[LDA] AlGa4P5 (space group I-4m2, No. 119): directionally averaged hole effective mass (harmonic mean) = 0.215 mₑ
[r2SCAN] alpha-elemental tin (110) (space group Fd-3m, No. 227), H-terminated 18.8 Å slab (remark: doubtful: it includes the strain energy of another functional's geometry): excess energy per unit surface area vs. the bulk and free H2 molecules = 0.491 J/m2
[PBE] Ge2O6Ti (001) (space group C2, No. 5), 5.9 Å slab: E_vac − E_CBM = 5.00 eV
[LDA] AuPdSn2 (space group P-3m1, No. 164): DOS near E_F (about ±0.2 eV) = 0.381 states/eV per atom, average Fermi velocity = 8.938 10⁵ m/s
[PBEsol] As2BaCu2 (space group I4/mmm, No. 139), Al dopant on a Cu site, on 1 of 10 sublattice sites: unit cell dimension a = 4.129 Å, c-axis length = 11.87 Å, average bond length at the dopant site (4 nearest neighbors) = 2.494 Å, relative change in mean atomic volume = 2.013 %
[PBE] Ge (space group Cmcm), (001) surface, 13.2 Å film, hydrogen-capped (remark: doubtful: the k-points may have missed a band edge, or a crossing of bands): calculated electronic band gap = 0.26 eV
[PBE] InN5Sc4 (110) (space group I4/mmm, No. 139), 9.1 Å slab: E_vac − E_CBM = 2.95 eV
[PBEsol] MoSi4W (110) (space group Imma, No. 74), 3.9 Å slab: surface energy σ = 2.76 J/m2
[r2SCAN0] dialuminum trisulfide (space group R-3c, No. 167), neutral S-on-Al antisite, 30-atom supercell: calculated energy gap between occupied and unoccupied states = 2.014 eV, net spin magnetization integrated over the cell = 1 μ_B, largest atomic spin magnetic moment = 0.326 μ_B
[MACE-MPA-0 (machine-learned potential)] SSe3TiZr (space group Amm2, No. 38): isotropic shear modulus μ (Hill approximation) = 22.64 GPa, Young's modulus E in the Hill approximation = 60.27 GPa, maximum phonon frequency at Γ (simulation cell) = 292.1 cm-1
[LDA] InSc2 (10-10) (space group P63/mmc, No. 194), 4.3 Å slab (remark: doubtful: it includes the strain energy of another functional's geometry): surface energy σ = 1.56 J/m2
[PBEsol] Ga8SeS7, sheet (remark: doubtful): E_vac − E_CBM = 3.78 eV
[LDA] rhombohedral molybdenum diboride (11-20), 4.5 Å slab (remark: doubtful: it includes the strain energy of another functional's geometry): surface energy σ = 3.54 J/m2
[PBE+D3(BJ)] Bi2SeTe2 (space group R-3m, No. 166) (remark: doubtful: the gap is so narrow that the bands may be crossed or inverted): calculated electronic band gap = 0.02 eV [measured: band gap = 0.3 eV]
[PBEsol] Mo3S5Se, 2D sheet: unit cell dimension a = 5.473 Å, thickness between the outermost atoms = 3.277 Å
[PBE] PtZnSn2 (space group P-3m1): calculated electronic band gap = 0.00 eV
[PBE] HfZrCrN3 (space group I4mm), (110) surface, 6.7 Å film: DOS near E_F (about ±0.2 eV) = 0.311 states/eV per atom, largest atomic spin magnetic moment = 2.699 μ_B
[r2SCAN] AsGePZn (space group I212121, No. 24): heat of formation = -0.25 eV atom⁻¹
[PBE] Li2FeTe2 (space group P-4m2), W substituting for Fe, 16.7% W (remark: not the ground state): unit cell dimension a = 4.411 Å, c-axis length = 6.649 Å, average bond length at the dopant site (4 nearest neighbors) = 2.687 Å, relative change in mean atomic volume = 0.287 %
[PBEsol] 6H-carborundum, P dopant on a Si site (site 3 of 3), on 1 of 24 sublattice sites: unit cell dimension a = 3.078 Å, c-axis length = 15.07 Å, average bond length at the dopant site (4 nearest neighbors) = 1.832 Å, relative change in mean atomic volume = -0.455 %
[PET-OMat-S (machine-learned potential)] AlIn2N5Sc2 (space group C2/m, No. 12): isotropic shear modulus μ (Hill approximation) = 110.6 GPa, Young's modulus E in the Hill approximation = 274.4 GPa, Poisson's ratio ν_H in the Hill approximation = 0.241, polycrystalline P-wave velocity = 7.359 km s⁻¹, aggregate shear-wave velocity V_S = 4.299 km s⁻¹, Θ_D (elastic) = 627.7 K
[rev-vdW-DF2] Sn2PtS4Se2 (space group P-3m1), neutral Pt-on-Sn antisite, 36-atom cell: average displacement of first-nearest-neighbor atoms away from the defect site = -0.171 Å, displacement d_max of the most displaced host atom = 0.174 Å
[PBEsol] AlB3In2N6 (space group P31m, No. 157): orientationally averaged electronic relative permittivity ε_r,∞ = 6.405, long-wavelength refractive index n_∞ averaged over polarisation directions = 2.531
[PBE+D3(BJ)] PtSe6SnTi (space group Cm, No. 8): heat of formation = -0.59 eV atom⁻¹
[LDA] Br3CdHg3I5 (space group Pmm2, No. 25): enthalpy of mixing ΔH_mix from the Pmm2 end members CdHg3I8 and CdHg3Br8 = 1.630 meV/atom
[PBEsol] CdO8W2Zn (space group P2, No. 3), neutral interstitial H atom, 24-atom supercell: displacement d_max of the most displaced host atom = 0.196 Å
[rVV10] MoSTe3V (space group P3m1, No. 156), Br dopant on a Te site (site 2 of 3), on 1 of 12 sublattice sites: DOS near E_F (about ±0.4 eV) = 0.357 states/eV per atom, degree of spin polarisation around E_F = -30.95 %, net spin magnetization integrated over the cell = 2.907 μ_B, largest atomic spin magnetic moment = 0.692 μ_B
[r2SCAN] cubic Laves phase SrPd2 (space group Fd-3m): DOS near E_F (about ±0.4 eV) = 0.377 states/eV per atom
[PBEsol] C2SiTa (space group P3m1, No. 156): unit cell dimension a = 3.193 Å, c-axis length = 16.48 Å
[PBE+D3(BJ)] HgZnSe2 (space group P3m1), (11-20) surface, 8.3 Å film: E_vac − E_VBM = 5.62 eV
[r2SCAN] LaSbTe (space group P4/nmm, No. 129), neutral Te interstitial, 24-atom supercell, elemental reference states (remark: doubtful): formation energy E_f = 4.29 eV
[LDA] I8Pb3Sn (space group P2/m, No. 10): calculated electronic band gap = 1.84 eV